Computed values

PbCd5S3Te3 in Cm, monoclinic was studied in HSE, where its lattice constant a equals 15.24 Å, its lattice constant b equals 4.405 Å and its lattice constant c equals 12.72 Å.
Within GGA-PBEsol, neutral O at an interstitial site (O_i) in Co7Ge2Si2 in P3m1, trigonal (supercell size: 33 atoms, reference: pure elements) is found to have a formation energy of -1.49 eV.
Within HSE, the (11-20) surface of Ir2CoPt in R3m (5.4 Å film) (remark: doubtful: it includes the strain energy of another functional's geometry) is found to have a surface energy of 2.67 J/m².
Within HSE, a (100) surface slab of Au2Ag3 (around 10 angstroms thick, outermost silver swapped out for zinc) is found to have a density of states within about 0.2 eV of the Fermi level of 0.298 states/eV per atom.
the VCr5(010) surface in Cmmm, orthorhombic (6.0 Å thick layer) was studied in MACE-MPA-0 (machine-learned potential), where its surface energy equals 3.18 J/m².
Within r²SCAN+rVV10+SOC, Ga8P6AsSb in Amm2, orthorhombic is found to have a calculated widest gap near the Fermi level of 1.100 eV and a calculated gap between filled and empty levels of 1.100 eV.
Within r²SCAN-L, Ta4WC5 in C2/m, monoclinic is found to have a calculated band gap of 0.00 eV.
UIr3B2 in P6/mmm, hexagonal was studied in r²SCAN, where its density of states within about 0.4 eV of the Fermi level equals 0.662 states/eV per atom, its spin polarisation near the Fermi level equals 55.78 % and its largest spin moment on one atom equals 2.178 μB.
The (110) surface of Sr2Ru3O8 in C2/m (10.8 Å film) was studied in r²SCAN, where its electron affinity equals 3.50 eV.
Within r²SCAN, neutral antisite Mg on the In sublattice (MgIn) in Mg4Pd3In in P4/mmm, tetragonal (32 atoms/cell) is found to have a mean outward shift of the defect site's first shell of neighbours of -0.016 Å and a largest shift of a host atom of 0.051 Å.
La2YSb2 in P4/mbm, tetragonal was studied in r²SCAN, where its density of states within about 0.4 eV of the Fermi level equals 0.821 states/eV per atom.
Sr2MgRhO6 in I4/m was studied in GGA-PBEsol (remark: not the ground state), where its density of states within about 0.4 eV of the Fermi level equals 0.499 states/eV per atom, its spin polarisation near the Fermi level equals -2.18 % and its largest spin moment on one atom equals 0.921 μB.